First-principles data

r2SCAN+rVV10 gives hexafluoroacetylacetone (enol) adsorbed on amorphous HfO2 with 6.7 F per nm² (coverage 0.84 per nm², intact) (remark: one small patch, and a learned potential made the glass; the surface is metastable, as it has a lower form; a bond of the surface opens) a deformation energy of the surface of 1.82 eV, a deformation energy of the adsorbate of 1.92 eV, an interaction energy of the deformed adsorbate and surface of -5.21 eV and a nonlocal dispersion term of the adsorption energy of -0.77 eV.
r2SCAN+rVV10 gives MoCl5 adsorbed on bare Si0.5Ge0.5(100), with buckled dimers (p(2×2)) (coverage 0.82 per nm², intact) (remark: the gap nearly closes, so it's sensitive to the cell and method; one random arrangement of the alloy; at best metastable, as a reacted form is lower in r2SCAN+rVV10) a deformation energy of the surface of 1.03 eV, a deformation energy of the adsorbate of 2.87 eV, an interaction energy of the deformed adsorbate and surface of -6.89 eV, a nonlocal dispersion term of the adsorption energy of -0.47 eV, a zero-point energy change on adsorption of 0.01 eV and a highest harmonic wavenumber of the adsorbate of 406 cm-1.
r2SCAN+rVV10 gives C2H6 on GaN(0001) terminated by a 3:1 mix of NH2 and NH3 on the top Ga atoms (coverage 0.95 per nm², intact) (remark: the slab has an unscreened polarization field) a deformation energy of the surface of 0.00 eV, a deformation energy of the adsorbate of 0.00 eV, an interaction energy of the deformed adsorbate and surface of -0.21 eV and a nonlocal dispersion term of the adsorption energy of -0.14 eV.
r2SCAN+rVV10 predicts that InMe3 adsorbed on AlN(0001), with OH on three in four of the top Al atoms and H2O on the rest (coverage 1.00 per nm², intact) (remark: the slab has an unscreened polarization field; the surface is metastable, as it has a lower form; a bond of the surface opens) has a deformation energy of the surface of 0.20 eV, a deformation energy of the adsorbate of 0.19 eV, an interaction energy of the deformed adsorbate and surface of -1.41 eV and a nonlocal dispersion term of the adsorption energy of -0.37 eV.